First-principles data

revPBE run on trigonal ordered Ga0.875Al0.125P [P3m1, No. 156], ε_biax = -2% in the (0001) plane finished: theoretical bandgap energy = 1.35 eV
r2SCAN run on Ga5Sc3N8 [P3m1], on the lattice of Ga5Al3N8 finished: theoretical bandgap energy = 3.27 eV
LAK run on trigonal Ga2NAs [P3m1, No. 156] finished: theoretical bandgap energy = 0.00 eV
PBEsol run on Ge8SSe7 [Pm] finished: theoretical bandgap energy = 0.62 eV